Calculated properties

Q: What does r2SCAN+rVV10//rev-vdW-DF2 give for the reaction Al(C2H5)3* + ZrCpCl3* → Al(C2H5)3Cl* + ZrCpCl2* on Al-terminated D023-ZrAl3(110) (remark: the same calculation in rev-vdW-DF2 missed its lab check)?
A: The activation barrier from the separately adsorbed reactants is 0.91 eV.

Q: What does r2SCAN+rVV10//rev-vdW-DF2 give for the reaction HfI4* + SiH3* → HfI3* + SiH3I* on Si-terminated HfSi(210) (axes b < c < a) (remark: the same calculation in rev-vdW-DF2 missed its lab check)?
A: The activation barrier from the separately adsorbed reactants is 0.69 eV.

Q: What does r2SCAN+rVV10//rev-vdW-DF2 give for the reaction Rh(acac)(cod)* + O* → Rh(cyclo[CH2CH2CHCHCH2CHCHCH])(acac)* + OH* on Rh(211) precovered with 7.9 O per nm² (1.78 nm² cell, acac: acetylacetonate, cod: 1,5-cyclooctadiene) (remark: the same calculation in rev-vdW-DF2 missed its lab check on clean surfaces' barriers; the surface itself rearranges; the layer rearranges into a higher form than its reference, and a lower one may exist; the slab's lower magnetic state isn't used)?
A: The activation barrier from the separately adsorbed reactants is 1.97 eV.

Task: estimate the optB88-vdW//rev-vdW-DF2 result for the reaction Si2H6* + F* → SiH3SiH2* + HF* on Mo(110) precovered with 7.1 F per nm² (1.12 nm² cell) (remark: the same calculation in rev-vdW-DF2 missed its lab check on clean surfaces' barriers; the layer rearranges into a higher form than its reference, and a lower one may exist; an adsorbate has partly split; an adsorbed state may be short-lived; it may split as it lands; the barrier may be far too high, as the path may not begin at the reactant's lowest pose).
Answer: activation barrier from the separately adsorbed reactants 2.52 eV

Task: estimate the rev-vdW-DF2 result for CCCH2O* + O* → CCCHO* + OH* on Ir(100) (remark: this method missed its lab check).
Answer: activation barrier from the separately adsorbed reactants 1.21 eV

Q: What does r2SCAN+rVV10//rev-vdW-DF2 give for WCl6_ads + H_ads → WCl5_ads + HCl_ads on the Si-terminated tetragonal WSi2(112) surface pre-covered by 7.2 hydrogen atoms per square nanometre (surface cell area 1.24 nm²) (remark: the same calculation in rev-vdW-DF2 missed its lab check on clean surfaces' barriers; the layer rearranges into a higher form than its reference, and a lower one may exist; a ligand has nearly left the adsorbed molecule)?
A: The activation barrier from the separately adsorbed reactants is 2.23 eV.

Task: estimate the optB88-vdW//rev-vdW-DF2 result for the reaction Hf(N(CH3)2)3(NH2)(Cp)* + H* → Hf(N(CH3)2)2(NH2)(Cp)* + HN(CH3)2* on Hf/N-terminated HfN(100) (remark: the same calculation in rev-vdW-DF2 missed its lab check; a much lower path may exist).
Answer: activation barrier from the separately adsorbed reactants 2.00 eV

Task: estimate the r2SCAN+rVV10//rev-vdW-DF2 result for the reaction IrF6* + Al* → IrF5* + AlF* on Al/Ir-terminated IrAl(110) precovered with 3.9 Al per nm² (surface cell area 1.02 nm²) (remark: the same calculation in rev-vdW-DF2 missed its lab check on clean surfaces' barriers; an adsorbed state may be short-lived; it may split as it lands; the saddle is mainly another motion than the bond's breaking; further bonds break past the saddle).
Answer: activation barrier from the separately adsorbed reactants 0.43 eV

Task: estimate the rev-vdW-DF2 result for the reaction Ni(EtCp)2* + H* → Ni(EtCp)* + EtCpH* on Ni/Si-terminated NiSi(010) (axes b < a < c) (EtCpH: 1-ethylcyclopentadiene) (remark: this method missed its lab check; the path may rise further; only an estimate, as no saddle converged).
Answer: activation barrier from the separately adsorbed reactants 1.44 eV

Q: What does RPBE//rev-vdW-DF2 give for the reaction Ru(PhEt)(chd)* + O* → Ru(chd)* + cyclo[C(CH2CH3)CH(O)CHCHCHCH]* on Ru(10-15) precovered with 5.9 O per nm² (1.69 nm² cell, PhEt: ethylbenzene, chd: 1,3-cyclohexadiene) (remark: a bond is so stretched that an adsorbate may be little more than its pieces; the layer rearranges into a higher form than its reference, and a lower one may exist; the search may have missed a lower arrangement of the layer; the barrier may be too low, as DFT didn't follow the whole path; only an estimate, as no saddle converged)?
A: The activation barrier from the separately adsorbed reactants is 1.45 eV.

Task: estimate the rev-vdW-DF2 result for the reaction HF* + O* → OH* + F* on Al/Cu-terminated η2-CuAl(001) (axes b < c < a) (remark: this method missed its lab check).
Answer: activation barrier from the separately adsorbed reactants 0.08 eV

Q: What does rev-vdW-DF2 give for the reaction RuCl4* + AlCl2* → AlCl3* + RuCl3* on Al/Ru-terminated RuAl(110) (remark: this method missed its lab check; close to its periodic image, so may depend on the cell's size; the saddle is only one stage's, and another may be higher; DFT didn't follow the whole path)?
A: The activation barrier from the separately adsorbed reactants is 0.80 eV.

Task: estimate the rev-vdW-DF2 result for the reaction of adsorbed MoF5 with adsorbed H to produce adsorbed MoF4 and HF on the Mo/N-terminated (001) surface of β-Mo2N (remark: this method missed its lab check; the path's real top is probably higher; only an estimate, as no saddle converged).
Answer: activation barrier from the separately adsorbed reactants 1.64 eV

Task: estimate the rev-vdW-DF2 result for the reaction Ni(tmeda)Cl2* + Al(CH3)3* → Ni(tmeda)Cl* + Al(CH3)3Cl* on Al-terminated NiAl(100) (tmeda: tetramethylethylenediamine) (remark: this method missed its lab check; the barrier may be far too high, as the path may not begin at the reactant's lowest pose; only an estimate, as no saddle converged).
Answer: activation barrier from the separately adsorbed reactants 0.32 eV

Task: estimate the optB88-vdW//rev-vdW-DF2 result for the reaction Cu(hfac)* + H* → Cu* + Hhfac* on Al/Cu-terminated θ-CuAl2(101) (Hhfac: hexafluoroacetylacetone (enol), hfac: hexafluoroacetylacetonate) (remark: the same calculation in rev-vdW-DF2 missed its lab check; the saddle is only one stage's, and another may be higher; a lower path, on which other bonds change too, may exist; the barrier may be far too high, as the path may not begin at the reactant's lowest pose; DFT didn't follow the whole path).
Answer: activation barrier from the separately adsorbed reactants 2.11 eV

Task: estimate the optB88-vdW//rev-vdW-DF2 result for the reaction Co(EtCp)2* + H* → Co(EtCp)* + EtCpH* on Co/Si-terminated CoSi2(110) (EtCpH: 1-ethylcyclopentadiene) (remark: the same calculation in rev-vdW-DF2 missed its lab check; DFT didn't follow the whole path).
Answer: activation barrier from the separately adsorbed reactants 1.67 eV